crystal, symmetry, system, theory, remark, result, experimental value
ordered Sc0.5In0.5N, "P3m1, trigonal", -, PBEsol, -, lowest optical phonon at the zone centre (negative if imaginary) 121.8 cm⁻¹; mean electronic relative permittivity 6.943, -
ordered Sn0.25Ge0.25Si0.5O2, "P2/m, monoclinic", -, PBE, -, hole mass (harmonic mean over directions) 1.467 m_e; energy relative to the Pmmm order -17.46 meV/atom, -
sulfur (S), "P3221, trigonal", -, AM05, doubtful: it relaxed to a cell whose proportions differ from the given one's by over 8%, bulk modulus 7 GPa, "S (orthorhombic, Fddd): bulk modulus 7.7 GPa"
MgZnO2, P4/mmm, -, AM05, -, volume 9.6 Å³/atom, -
Hf2LaKO6, "P4/mmm, tetragonal", -, PBE, doubtful, hole mass (harmonic mean over directions) 1.595 m_e, -
Co9FeMn2, "P4/mmm, tetragonal", -, PBEsol, -, density of states within about 0.4 eV of the Fermi level 1.555 states/eV per atom; spin polarisation near the Fermi level -14.34 %; largest spin moment on one atom 2.575 μB, -
ordered In0.75Al0.25N, "R3m, rhombohedral", -, HSE03, -, calculated smallest direct gap 0.803 eV, -
Mg4SnGeSi2O12, P1, -1% biaxial strain in the (100) plane, PBEsol, -, lattice constant a 5.477 Å; lattice constant b 6.787 Å; lattice constant c 6.881 Å; density 3.777 g/cm³; mean distance to the nearest neighbour 1.771 Å; shortest distance from Si to its first shell of neighbours 1.626 Å, -
Al2PAs, P3m1, +3.6% biaxial strain in the (0001) plane, r2SCAN+D3(BJ), -, "energy relative to the unstrained cell 31.60 meV/atom; mean in-plane stress, positive in tension 6.207 GPa", -
Hf5CAs4, "R-3m, rhombohedral", -, MACE-MPA-0 (machine-learned potential), -, volume 18.1 Å³/atom, -
Co2CS, "Pmn21, orthorhombic", -1.5% biaxial (010) strain at constant perpendicular cell length, LDA, -, density of states within about 0.2 eV of the Fermi level 0.735 states/eV per atom, -
AgAlTe2, I-42d, +1.6% biaxial strain in the (001) plane, PBE, -, lattice constant a 6.511 Å; lattice constant c 11.99 Å; density 5.098 g/cm³; mean distance to the nearest neighbour 2.708 Å; shortest distance from Te to its first shell of neighbours 2.667 Å; longest distance from Te to its first shell of neighbours 2.831 Å, "unstrained AgAlTe2 (chalcopyrite, I-42d): a = 6.296, c = 11.83 Å"